DFT results

Task: estimate the PBE+D3(BJ) result for ordered MoS0.25Se1.75 (space group P3m1).
Answer: length of lattice vector a 3.259 Å and lattice constant c 25.25 Å

Q: What does LDA give for the (11-20) facet of ordered Mg0.5Zn0.5O (space group P3m1) (slab thickness = 9.8 Å)?
A: The calculated band gap is 2.07 eV.
Experimentally, Mg0.5Zn0.5O (alloy) has a band gap of 4.5 eV (film, metastable solid solution).

Q: What does LDA give for a two-dimensional structure of BiSbSeTe2 (space group C2/m) (2L)?
A: The IP is 5.17 eV.

Task: estimate the PBEsol result for TiSnSiO6 (space group P1).
Answer: enthalpy of formation -2.44 eV atom⁻¹

Q: What does WC give for a neutral O vacancy (site 2 of 4) in Hf2SnSiO8 (space group Cmm2) (24-atom simulation cell, with respect to the elemental phases) (remark: doubtful: it includes the strain energy of another functional's geometry)?
A: The E_form is 4.69 eV.

Q: What does PBEsol give for YScAlInN4 (space group Pmm2) (remark: doubtful)?
A: The hole effective mass (harmonic mean over directions) is 0.566 m_0.

Q: What does r2SCAN+SOC give for a neutral Nb-on-Ta antisite (site 1 of 2) in ordered Ta0.75Nb0.25C (space group Cmmm) (32-atom simulation cell, with respect to the elemental phases) (remark: doubtful: it includes the strain energy of another functional's geometry)?
A: The E_form is 0.05 eV.

Task: estimate the PET-MAD-S 1.6 (machine-learned potential) result for a neutral Cd-on-Zn antisite in cadmium mercury zinc telluride CdHg2ZnTe4 (space group I-4) (32-atom simulation cell, with respect to the elemental phases).
Answer: E_form 0.08 eV